4H-ZnS in P6$_3$mc, C on the S site (CS) (site 1 of 2), 1 in 16 by DFT-LDA (remark: doubtful: it includes the strain energy of another functional's geometry) -> ΔE$_{sub}$ 6.43 eV